Simulation summary

1. GaAl3P2Sb2 (space group Amm2, No. 38): PET-MAD-S 1.6 (machine-learned potential) (remark: without LO-TO splitting) top zone-centre optical mode 384 cm⁻¹
2. CuAlSiO4 (space group I-4, No. 82): r2SCAN meta-GGA (remark: without LO-TO splitting) top zone-centre optical mode 953 cm⁻¹